Calculated properties

RbTlAu2I4 (0 0 1) (space group I222, #23), 8.7 Å film by PBEsol → surface energy 0.09 J/m²
Ag2SiSeTe2 (0 1 0) (space group Cmc2_1, #36), 11.1 Å film by r2SCAN → ionization energy 5.29 eV
plutonium dioxide (space group Fm-3m, #225), point defect O_i⁰, 24-atom cell by PBEsol (remark: doubtful) → density of states within about 0.4 eV of the Fermi level 1.132 states/eV per atom, spin polarisation near the Fermi level 100 %
BaAu2VSe4 (0 0 1) (space group I222, #23), 8.3 Å film by PBEsol → work function 4.81 eV